Computed values

Within r²SCAN, Mo solutes at the symmetric Σ11 (113)[1-10] tilt boundary in fcc Cu (replacing Cu, 1.18 solute atoms per nm²) (remark: the functionals differ on the solute's moment) is found to have a magnetic moment at the Mo solute site of 1.00 Bohr magnetons.